At the r2SCAN level, CrS3 [Pnnm] shows a net magnetic moment μ of 0.0 Bohr magnetons per atom. At the PBE level, PaB12 [Fm-3m] shows a net magnetic moment μ of 0.0 Bohr magnetons per atom. According to r²SCAN+rVV10, SnVO3 [P4mm] has a net magnetic moment μ of 0.0 Bohr magnetons per atom. According to r2SCAN, BaSrCaZn3 [Amm2] has a net magnetic moment μ of 0.0 Bohr magnetons per atom. According to r²SCAN+D4, (PH3S)(PH3Se) [P1] has a net magnetic moment μ of 0.0 Bohr magnetons per atom. According to HSE06, KZnSb [P-6m2] has a net magnetic moment μ of 0.0 Bohr magnetons per atom. According to r2SCAN, NaVO3 [Cmcm] has a net magnetic moment μ of 0.0 Bohr magnetons per atom. According to PBE, B4 MgS has a net magnetic moment μ of 0.0 Bohr magnetons per atom.